When CuHg2AlS4 (No. 82) is calculated with HSE06, the computed E_g^dir is 1.378 eV.
When ordered AlP0.6As0.4 (No. 44) (at 4 GPa) is calculated with GW (G0W0 from r²SCAN), the computed E_g^dir is 2.074 eV.
When ScRhZn4 (F-43m) is calculated with HSE06, the computed E_g^dir is 0.875 eV.
We ran DD-PBE0 on CuAu-I Ga0.5Al0.5As (at 8 GPa) and found that its computed E_g^dir is 1.869 eV.
When Be2HgZnSe4 (Cm) (+5.4% shear strain between [100] and [010]) is calculated with r2SCAN, the computed E_g^dir is 1.540 eV.
When Ga2AlAs3 (No. 119) (on the lattice of Ga2AlP3) is calculated with HSE06, the computed E_g^dir is 2.178 eV.
When C2F6O3 (P-1) (at 1.5 GPa) is calculated with r²SCAN+D3(BJ), the computed E_g^dir is 5.544 eV.
When RaP2O6 (P-31m) (on the lattice of RaAs2O6) is calculated with revPBE0, the computed E_g^dir is 6.257 eV.
When MgAgAs-type ScAuSn (at 2 GPa) is calculated with PBEsol (remark: doubtful: the gap is so narrow that the bands may be crossed or inverted), the computed E_g^dir is 1.426 eV.
We ran optB88-vdW on K2H2SSe (No. 6) and found that its computed E_g^dir is 2.958 eV.
We ran r²SCAN50 on Ge2Si (No. 44) and found that its computed E_g^dir is 3.708 eV.
When K2NiF4-type barium orthostannate (+4.5% uniaxial strain along [100], other dimensions held) is calculated with PBEsol, the computed E_g^dir is 2.840 eV.
We ran r2SCAN on Mg2LaCdP3 (No. 194) (on the lattice of Mg2LaZnP3) and found that its computed E_g^dir is 1.328 eV.
When ordered Cd0.2Hg0.8Se0.8Te0.2 (No. 119) is calculated with HISS, the computed E_g^dir is 0.319 eV and the harmonic mean of the directional hole effective masses is 0.082 m_e.
When ordered Mg0.75Zn0.25O (No. 123) (-4.5% uniaxial strain along [100], other dimensions held) is calculated with TM, the computed E_g^dir is 3.745 eV.
We ran mTASK on Sn3MgO4 (No. 38) (+1.5% shear strain between [010] and [100]) and found that its computed E_g^dir is 3.485 eV.
We ran HSEsol on MgScNO (No. 123) and found that its computed E_g^dir is 1.882 eV.
We ran HSE06 on CdHgZn2S4 (Cm) and found that its computed E_g^dir is 1.996 eV.
We ran LDA on ordered Mg0.5Zn0.5S0.25Se0.75 (No. 156) (-1% uniaxial strain along [11-20]) and found that its computed E_g^dir is 1.352 eV.
When ordered Ba0.8Sr0.2O (No. 87) is calculated with r²SCAN+D4, the computed E_g^dir is 2.510 eV.
When Sr2HfO4 (Pbam) (-1.5% biaxial strain in the (001) plane) is calculated with r²SCAN+D3(BJ)-ATM, the computed E_g^dir is 3.956 eV.
We ran WC on ordered Mg0.4Cd0.6S0.2Se0.8 (No. 44) and found that its computed E_g^dir is 1.169 eV.
We ran r2SCAN on BaAg2SiS2Te2 (C2) (+2.4% biaxial strain in the (001) plane) and found that its computed E_g^dir is 1.123 eV.
When HfRuCoAl (F-43m) is calculated with r2SCAN (remark: doubtful: the gap is so narrow that the bands may be crossed or inverted), the computed E_g^dir is 0.035 eV.
We ran PBEsol on AuCu2VSe4 (No. 111) and found that its computed E_g^dir is 0.978 eV.
When TiSi2C3 (No. 156) is calculated with MS0, the computed E_g^dir is 1.527 eV.
When Cs3AuBr2 (No. 139) is calculated with DD-RSH-CAM, the computed E_g^dir is 4.586 eV.
When La3YS6 (No. 156) is calculated with PBEsol, the computed E_g^dir is 2.047 eV.
When LaScIn2N4 (C2/m) is calculated with r2SCAN, the computed E_g^dir is 2.192 eV.
When Cs2RbSbF6 (No. 225) is calculated with HSE12s+SOC, the computed E_g^dir is 5.249 eV.
We ran GW (G0W0 from HSE06) on TaIrSi (No. 216) (-0.75% biaxial strain in the (001) plane) and found that its computed E_g^dir is 2.057 eV.
We ran DSH on ordered Rb0.8K0.2H (No. 166) (-3% biaxial strain in the (0001) plane, other dimensions held) and found that its computed E_g^dir is 5.825 eV.